Computed values

* amorphous In-Ga-Zn-O (In:Ga:Zn = 1:3:6), Zn atom (bonded to 4 O; to 5 O without the defect; 3.22 Å from the defect) at interstitial H (charge -1; as a hydroxyl; nearest metals Zn at 2.6 Å, Zn at 2.6 Å, Zn at 2.6 Å, Ga at 2.7 Å and Zn at 2.7 Å): r2SCAN (remark: such values missed their lab check; a learned potential made the glass; metals trap two of the electrons, and in HSE06 such forms are almost never as stable as charge +1; includes a lasting rearrangement of the glass) quadrupole coupling C_Q of ⁶⁷Zn 21.9 MHz, field-gradient asymmetry η 0.38
* amorphous In-Ga-Zn oxide (In:Ga:Zn = 5:1:3), Zn atom (bonded to 4 O at 1.92 to 2.04 Å) (the 3rd highest in coupling of 3 such), defect-free, quenched sample 5: r2SCAN (remark: such values missed their lab check; a learned potential made the glass) quadrupole coupling C_Q of ⁶⁷Zn -20.8 MHz, field-gradient asymmetry η 0.34
* amorphous In-Ga-Zn-O (In:Ga:Zn = 5:1:6), Zn atom (bonded to 4 O at 1.93 to 1.98 Å), quenched, defect-free, sample ID 7: HSE06 on r2SCAN geometries (remark: such values missed their lab check; a learned potential made the glass) quadrupole coupling C_Q of ⁶⁷Zn 17.5 MHz
* amorphous indium-zinc oxide (1:1 In:Zn), Zn atom (bonded to 4 O at 1.96 to 2.05 Å), quenched, defect-free, sample ID 6: HSE06 on r2SCAN geometries (remark: such values missed their lab check; a learned potential made the glass) quadrupole coupling C_Q of ⁶⁷Zn 15.1 MHz
* low-density amorphous structure of InGaZnO4 at 5.24 grams per cubic centimetre, Zn atom (neighbours O at 1.94, 2.05 and 2.09 Å; H at 1.54 Å; nearest metal Ga at 2.70 Å; 1.54 Å from the defect) at an O vacancy with one H 2.5 Å away (charge -1; as H on metal; the missing O was bonded to 2 In and 2 Zn; the metals nearest to the vacant site are In at 1.7 Å, Zn at 1.8 Å, In at 2.1 Å, Zn at 2.3 Å and Ga at 3.4 Å): HSE06 on r2SCAN geometries (remark: such values missed their lab check; a learned potential made the glass; it may ionize in a larger cell; metals trap two of the electrons, and in HSE06 such forms are almost never as stable as charge +1; the sign means little, as η is near 1) quadrupole coupling C_Q of ⁶⁷Zn -42.2 MHz, field-gradient asymmetry η 0.98
* amorphous indium-zinc oxide (2:1 In:Zn), Zn atom (bonded to 4 O; 2.31 Å from the defect) at an O vacancy holding two H (charge +2; as one H on metal and a hydroxyl; the missing O was bonded to 1 In and 2 Zn; nearest metals Zn at 1.7 Å, In at 2.1 Å, Zn at 2.5 Å, In at 3.4 Å and In at 3.5 Å): LAK on r2SCAN geometries (remark: such values missed their lab check; a learned potential made the glass; the sign means little, as η is near 1) quadrupole coupling C_Q of ⁶⁷Zn 24.8 MHz
* amorphous indium-zinc oxide (1:2 In:Zn), Zn atom (with a share of the trapped electrons; neighbours O at 1.97, 2.03 and 2.06 Å; nearest metal In at 2.64 Å; 1.96 Å from the defect) at an O vacancy with one H 4.2 Å away (charge -1; as H on metal; the missing O was bonded to 2 In and 2 Zn; the metals nearest to the vacant site are In at 1.6 Å, Zn at 2.0 Å, Zn at 2.5 Å, In at 3.1 Å and Zn at 3.3 Å): LAK on r2SCAN geometries (remark: such values missed their lab check; a learned potential made the glass; it may ionize in a larger cell; metals trap two of the electrons, and in HSE06 such forms are almost never as stable as charge +1) quadrupole coupling C_Q of ⁶⁷Zn -14.6 MHz, field-gradient asymmetry η 0.67
* amorphous gallium-zinc oxide (1:2 Ga:Zn), Zn atom (with a share of the trapped electrons; neighbours O at 1.92, 2.02 and 2.26 Å; nearest metal Ga at 2.38 Å; 4.93 Å from the defect) at an O vacancy holding one H (charge -1; as H on metal; the missing O was bonded to 1 Ga and 2 Zn; nearest metals Zn at 1.3 Å, Zn at 2.0 Å, Ga at 2.7 Å, Ga at 3.2 Å and Ga at 3.4 Å): r2SCAN (remark: such values missed their lab check; a learned potential made the glass; metals trap two of the electrons, and in HSE06 such forms are almost never as stable as charge +1) quadrupole coupling C_Q of ⁶⁷Zn 33.0 MHz, field-gradient asymmetry η 0.84